At the one-shot HSE06 on r2SCAN+rVV10 orbitals and geometries level, an isolated slab with 6 metal-atom layers built from bulk P21/c Hf0.5Zr0.5O2 in the (001) orientation (4 H2O adsorbed on each side of the slab per 27 Å² cell, alternating Hf and Zr cation planes) (remark: this method missed its lab check; some molecules are loosely bound and turn easily; sensitive to the arrangement of H; the k-mesh can miss a band edge) shows an IE from the bulk valence band edge (lower-E_vac face) of 7.42 eV.